DFT-r2SCAN predicts that LiTaSiO5 (space group P21/c) has a computed E_g^dir (with SOC) of 4.37 eV.

DFT-r2SCAN gives K2RaNb2O7 (space group I4/mmm) a computed E_g^dir (with SOC) of 1.89 eV.